Computed values

ceria (CeO2), F_O center / r2SCAN / dNN(F–Ce) at q = 0: 2.44 angstrom / distance of the F atom from the lattice site, charge 0: 0.02 angstrom